First-principles data

## NaZr2N3 (Immm)
r²SCAN results
effective mass of the large hole polaron: 0.565 m_0
electron Fröhlich coupling constant α: 0.90
electron Fröhlich polaron binding energy E_pol: 66.6 meV
Fröhlich coupling constant for holes: 1.05
Fröhlich polaron binding energy for holes: 78.2 meV
mean longitudinal optical phonon energy ħω_LO: 73 meV